Task: estimate the DFT (PBEsol) result for a Sb substitutional on B (SbB) in tetragonal CuBS2 (No. 122) (on 1 of 8 sublattice sites).
Answer: energy of substitution 3.15 eV

Q: What does DFT (PBEsol) give for a Se substitutional on As (SeAs) (next to 3 Al and 1 In) in orthorhombic InAl2As3 (No. 36) (5.56% Se doping)?
A: The computed widest band gap in the vicinity of the Fermi level is 0.998 eV and the computed energy of the lowest unoccupied state relative to the highest occupied state is 0.000 eV.

Q: What does r2SCAN+rVV10 give for a Pt substitutional on Ni (PtNi) in tetragonal HfNiSi2 (No. 129) (on 1 of 8 sublattice sites)?
A: The average DOS within approximately ±0.4 eV of the Fermi level is 0.556 states/eV per atom.

Task: estimate the r2SCAN-L result for trigonal CdHgZnTe3 (No. 156).
Answer: computed widest band gap in the vicinity of the Fermi level 0.400 eV and computed energy of the lowest unoccupied state relative to the highest occupied state 0.400 eV

Q: What does r2SCAN+rVV10 give for orthorhombic Pb6Te3Se2S (No. 25)?
A: The mean atomic volume is 31.2 Å3/atom.

Task: estimate the BEEF-vdW result for the (001) face of tetragonal Zr2Ge (No. 129) (7.7 Å thick layer).
Answer: vacuum work function 3.33 eV

Task: estimate the HSE06 hybrid DFT result for a neutral O vacancy (2-fold site) in NaInGe2O6 (C2/c) (40-atom cell).
Answer: mean outward NN displacement Δr around the defect -0.276 Å and greatest distance moved by any host atom 0.347 Å

Task: estimate the r2SCAN meta-GGA result for tetragonal MoCo2Al (No. 123).
Answer: average DOS within approximately ±0.4 eV of the Fermi level 0.513 states/eV per atom

Task: estimate the DFT-LDA result for tetragonal SbVO4 (No. 88).
Answer: ΔE_f -2.21 eV atom⁻¹

Q: What does r2SCAN meta-GGA give for trigonal RuIr2Si2 (No. 164)?
A: The computed bandgap energy is 0.00 eV.

Task: estimate the r2SCAN meta-GGA result for a neutral missing Cu atom (VCu) (site 2 of 2) in rhombohedral SrNiCu2 (No. 160) (pure-element reservoirs, 32-atom supercell).
Answer: E_form 0.94 eV

Q: What does DFT (PBEsol) give for a Mg substitutional on Zn (MgZn) (site 2 of 3) in orthorhombic La2Zn4Al3Si (No. 21) (on 1 of 12 sublattice sites)?
A: The average DOS within approximately ±0.4 eV of the Fermi level is 0.296 states/eV per atom.

Q: What does HSE06 hybrid DFT give for a Cl substitutional on Br (ClBr) (5-fold site) in orthorhombic Na2FeBr4 (No. 65) (6.25% Cl doping)?
A: The lattice parameter along the a axis is 8.582 Å, the lattice parameter b is 11.67 Å, the c-axis lattice parameter is 4.006 Å, the avg. dopant–NN distance (5 neighbors) is 2.807 Å and the atomic volume change ΔΩ/Ω_0 is -1.142 %.

Task: estimate the HSE06 hybrid DFT result for a Hf substitutional on Y (HfY) in tetragonal yttrium dicarbide (on 1 of 8 sublattice sites).
Answer: average DOS within approximately ±0.4 eV of the Fermi level 0.216 states/eV per atom

Task: estimate the DFT (PBEsol) result for Ni6Co2Cu3Al (Immm).
Answer: magnetic moment 0.43 μ_B/atom

Task: estimate the r2SCAN meta-GGA result for hexagonal ScTiSnN (No. 186).
Answer: computed bandgap energy 0.00 eV

Q: What does PET-OMat-S (machine-learned potential) give for monoclinic Co8NiPt2 (No. 8)?
A: The transverse wave speed c_T in a polycrystalline solid is 2.755 km s⁻¹ and the Debye temperature from elastic constants is 398.7 K.

Task: estimate the DFT (PBEsol) result for Se substituting for P in Y8ZnP3Te4 (R-3m) (1 in 6).
Answer: average DOS within approximately ±0.4 eV of the Fermi level 0.442 states/eV per atom

Task: estimate the DFT (PBEsol) result for the (010) face of monoclinic Mg2Cd3Se2Te3 (No. 8) (6.7 Å thick layer).
Answer: ionisation energy 5.52 eV

Q: What does DFT-LDA give for orthorhombic BaAu2GeS2Se2 (No. 18)?
A: The ΔE_f is -0.72 eV atom⁻¹.

Task: estimate the r2SCAN meta-GGA result for an Ag substitutional on Fe (AgFe) in L12 FePd3 (No. 221) (on 1 of 8 sublattice sites) (remark: doubtful).
Answer: total magnetization of the cell 30.66 μ_B

Q: What does DFT (PBEsol) give for monoclinic CuSnSbSe3 (No. 11)?
A: The min. optical phonon freq. at Γ (imag. as negative) is 16.37 cm-1.

Q: What does DFT (PBEsol) give for W substituting for Sc in zircon-type ScVO4 (I41/amd) (1 in 6) (remark: doubtful: the cell isn't fully relaxed)?
A: The energy of substitution is 6.27 eV.

Task: estimate the r2SCAN+D3(BJ)-ATM result for a Ga substitutional on Hg (GaHg) in trigonal CsRbCdHgSb2 (No. 156) (on 1 of 4 sublattice sites) (remark: doubtful: it includes the strain energy of another functional's geometry).
Answer: energy of substitution 0.56 eV